Simulation summary

crystal, system, method, remark, segregation energy from a substitutional site in bulk Si (negative if bound) [eV]
As substituting for Si at the Σ5 (210)[001] symmetric tilt grain boundary in diamond-cubic Si, "substituting for Si 0.8 Å from the boundary plane, charge +1, one solute atom per 0.99 nm²", DFT (r2SCAN), not checked against measurements; no finite-size charge correction, -0.14